| Crystal | Symmetry | Method | Remark | Energy of mixing from TaW2Mo5 and TaTi2Mo5 in the P42/mmc structure [meV/atom] |
|---|---|---|---|---|
| orthorhombic Ta2Ti3WMo10 | Pmmm | HISS | doubtful: it includes the strain energy of another functional's geometry | -27.20 |